Computed values

compound	space group	theory	remark	magnetic moment [μB/atom]
Ag2WSe4	I-42m	r2SCAN+rVV10	-	0.0
TlNbO2F2	Amm2	r2SCAN+rVV10	-	0.0
TlMnBr3	Pnma	HSEsol	-	0.0
Pd4SbAs3	P-6m2	PBEsol	-	0.0
PaGeTe	P4/nmm	optB86b-vdW	-	0.0
AgPb2Zn2GaW2O12	Pm	r2SCAN+U	-	0.0
Tl2Ca2Pb2Mg3Ge4S16	I-42d	HSE06	-	0.0
SrCa2Al2Ge2	Immm	r2SCAN	-	0.0
InH3	R-3c	r2SCAN	-	0.0
CoNi2Be3	P-3m1	r2SCAN	-	0.0
Zn4SbAsI2	I-42m	r2SCAN+rVV10	-	0.0
Ta3N	R-3c	r2SCAN	-	0.0
Li3BaYCd2Sb4	P21/m	r2SCAN	-	0.0
CuSe	P-3m1	r2SCAN	-	0.0
RbLuZnF6	Pnma	PBE0	-	0.0
HfTi5O12	Cmmm	HSE06	-	0.0
Rb22Ca5O16	Pm	r2SCAN	-	0.0
FeCoPt2	P4/mmm	r2SCAN	-	1.5
Sc4Ru3In	P4/mmm	r2SCAN	-	0.0
Ba2FeSbS5	Pnma	r2SCAN+rVV10	-	0.0
Ca3Cr2Si3O12 garnet	-	r2SCAN+U	-	0.0
TaReNiB2	Imm2	PBEsol	-	0.0
Zr2N	P4_2/mnm	PBEsol	-	0.0
Sr3NiO4	Pmmm	r2SCAN+U	-	0.0
BaSiO3	C2/c	r2SCAN	-	0.0
AgBiTeSe	R3m	PBEsol	-	0.0
Ba2MoO5	P212121	r2SCAN	-	0.0
LiCo2Si	Fm-3m	r2SCAN	-	0.0
VMo2Tc	Fm-3m	r2SCAN	the magnetic order is undecided	0.0
GaRhSe3	R3m	r2SCAN+rVV10	-	0.0
Na3N	Pnma	r2SCAN	-	0.0
AlCrF6	R-3	r2SCAN+U	the magnetic order is undecided	0.4